Calculated properties

## trigonal AlAsGaN [#156]
r2SCAN meta-GGA results
electronic DOS in a window of about ±0.2 eV centered on the Fermi energy: 0.086 states/eV per atom

## hcp metallic silver, (101̄0) surface, 7.5 Å film
DFT (PBEsol) results
remark: doubtful
electronic DOS in a window of about ±0.2 eV centered on the Fermi energy: 0.277 states/eV per atom

## cubic lanthanum hexaboride (LaB₆) [#221]
DFT-LDA results
electronic DOS in a window of about ±0.2 eV centered on the Fermi energy: 0.130 states/eV per atom

## hcp copper, (0001) surface, 12.5 Å film
DFT (PBE) results
electronic DOS in a window of about ±0.2 eV centered on the Fermi energy: 0.331 states/eV per atom

## tetragonal Al₂CoPtRu₂ [#99], (1 1 0) surface, 8.2 Å film
DFT (PBE) results
electronic DOS in a window of about ±0.2 eV centered on the Fermi energy: 0.971 states/eV per atom
electron spin polarization in an energy window around EF: 5.42 %
largest on-site spin moment: 1.336 μB

## L12 PtAu3 [Pm-3m]
WC results
electronic DOS in a window of about ±0.2 eV centered on the Fermi energy: 0.470 states/eV per atom

## hexagonal AlCNbTi [#187], (112̄0) surface, 7.6 Å film
r2SCAN meta-GGA results
electronic DOS in a window of about ±0.2 eV centered on the Fermi energy: 0.540 states/eV per atom

## orthorhombic Ge₂NiPd [#31]
DFT (PBE) results
electronic DOS in a window of about ±0.2 eV centered on the Fermi energy: 0.307 states/eV per atom

## rutile VO2 [P42/mnm], (100) surface, 4.5 Å film
DFT (PBEsol) results
electronic DOS in a window of about ±0.2 eV centered on the Fermi energy: 0.393 states/eV per atom
electron spin polarization in an energy window around EF: 97.95 %
largest on-site spin moment: 1.001 μB

## monoclinic Cr₂MoS₆ [#12], freestanding sheet, 2 layers
PBE+D3(BJ) results
electronic DOS in a window of about ±0.2 eV centered on the Fermi energy: 0.529 states/eV per atom
electron spin polarization in an energy window around EF: 37.57 %
largest on-site spin moment: 1.295 μB

## tetragonal ordered Cs₀.₅Na₀.₅Au [#123]
DFT (PBEsol) results
electronic DOS in a window of about ±0.2 eV centered on the Fermi energy: 0.088 states/eV per atom

## CdLi, (111)-oriented slab, about 8 Å thick
PBE+D3(BJ) results
electronic DOS in a window of about ±0.2 eV centered on the Fermi energy: 0.426 states/eV per atom

## α-titanium, (101̄0) surface, 5.1 Å film
DFT (PBE) results
electronic DOS in a window of about ±0.2 eV centered on the Fermi energy: 2.110 states/eV per atom

## monoclinic AlCu₅ [#10]
DFT (PBEsol) results
electronic DOS in a window of about ±0.2 eV centered on the Fermi energy: 0.316 states/eV per atom

## 1T-TiSe2 [P-3m1]
DFT-LDA results
electronic DOS in a window of about ±0.2 eV centered on the Fermi energy: 0.333 states/eV per atom
mean Fermi velocity ⟨vF⟩: 4.281 10⁵ m/s

## orthorhombic Ga₂NbTi [#47], (1 1 0) surface, 6.8 Å film
DFT-LDA results
electronic DOS in a window of about ±0.2 eV centered on the Fermi energy: 0.924 states/eV per atom

## tetragonal platinum dibismuthide (PtBi₂) [#139], (1 0 0) surface, 8.5 Å film
LDA (VWN) results
electronic DOS in a window of about ±0.2 eV centered on the Fermi energy: 0.494 states/eV per atom

## trigonal ordered W₀.₅Mo₀.₅N [#156], (112̄0) surface, 4.4 Å film
DFT (PBEsol) results
electronic DOS in a window of about ±0.2 eV centered on the Fermi energy: 0.484 states/eV per atom

## tetragonal CoRuTaTi [#99], (1 1 0) surface, 6.5 Å film
DFT (PBE) results
electronic DOS in a window of about ±0.2 eV centered on the Fermi energy: 0.796 states/eV per atom
electron spin polarization in an energy window around EF: 19.21 %
largest on-site spin moment: 1.092 μB

## Au3In [Pmmn], (100) surface, 7.1 Å film
DFT (PBEsol) results
electronic DOS in a window of about ±0.2 eV centered on the Fermi energy: 0.461 states/eV per atom

## Ti2AgIn [P4mm], (110) surface, 9.3 Å film
optB88-vdW results
electronic DOS in a window of about ±0.2 eV centered on the Fermi energy: 1.192 states/eV per atom

## tetragonal Al₄Ni [#87], (1 1 0) surface, 4.3 Å film
DFT (PBE) results
electronic DOS in a window of about ±0.2 eV centered on the Fermi energy: 0.714 states/eV per atom

## hexagonal AuGeSc [#186]
r2SCAN meta-GGA results
remark: doubtful
electronic DOS in a window of about ±0.2 eV centered on the Fermi energy: 0.143 states/eV per atom

## 1H-AlCaSi [#187], (112̄0) surface, 6.3 Å film
DFT (PBE) results
electronic DOS in a window of about ±0.2 eV centered on the Fermi energy: 0.528 states/eV per atom